First-principles data

ZnAl2Te4 [Pnma], (100) surface | r2SCAN+rVV10 | valence band maximum below the vacuum level: 5.53 eV
NaSnN [P63mc], (10-10) surface | r2SCAN+rVV10 | valence band maximum below the vacuum level: 3.08 eV
BiCo2SbS2 [P21], (001) surface, spin-restricted | r2SCAN+rVV10 | valence band maximum below the vacuum level: 4.63 eV
SrAl2C2 [P63/mmc], (10-10) surface | r²SCAN | valence band maximum below the vacuum level: 2.42 eV